{"formula": "Ni₂V", "case": "(001)-oriented slab, thickness t ≈ 8 Å", "xc": "PBEsol", "E_vac − EF [eV]": 5.00}
{"formula": "B₂CTe", "sg": "R3m", "case": "2D sheet, 2 monolayers", "xc": "rev-vdW-DF2", "remark": "doubtful", "E_vac − EF [eV]": 3.33}